Calculated properties

r2SCAN predicts that RbMgBO3 in P213 has a shear modulus of 27 GPa and a Young's modulus of 71 GPa.
r2SCAN predicts that D022 Ni3Ta in I4/mmm, #139 has a shear modulus of 105 GPa and a Young's modulus of 274 GPa.
r2SCAN predicts that orthorhombic CoScSi in Pnma, #62 has a shear modulus of 89 GPa and a Young's modulus of 217 GPa.
r2SCAN gives Mg2GeSiN4 in Pmn21 a shear modulus of 93 GPa and a Young's modulus of 236 GPa.
r2SCAN+rVV10 gives monoclinic Ba3S4I2 in C2/c, #15 a shear modulus of 15 GPa and a Young's modulus of 40 GPa.
r2SCAN+rVV10 gives monoclinic SrSi7N10 in Pc, #7 a shear modulus of 104 GPa and a Young's modulus of 258 GPa.
r2SCAN gives MgHgTe2 in I-42d a shear modulus of 14 GPa and a Young's modulus of 36 GPa.
r2SCAN+rVV10 predicts that CaRh2O4 in Pnma has a shear modulus of 89 GPa and a Young's modulus of 234 GPa.